First-principles data

r2SCAN meta-GGA gives Y₂HfZrP₄ in P2/m a mean net atomic charge of Y from Bader analysis of 1.77 e, a mean net atomic charge of Hf from Bader analysis of 1.89 e, a mean net atomic charge of Zr from Bader analysis of 1.82 e and a mean net atomic charge of P from Bader analysis of -1.81 e.
r2SCAN meta-GGA predicts that La2PtGe2 in C2/m has a mean net atomic charge of La from Bader analysis of 1.52 e, a mean net atomic charge of Pt from Bader analysis of -1.38 e and a mean net atomic charge of Ge from Bader analysis of -0.83 e.